{"formula": "BaIn2TeSe3", "sg": "C2", "xc": "rev-vdW-DF2", "remark": "doubtful: it includes the strain energy of another functional's geometry", "ΔE_mix vs. I422 BaIn2Te4 and I422 BaIn2Se4 [meV atom⁻¹]": 10.86}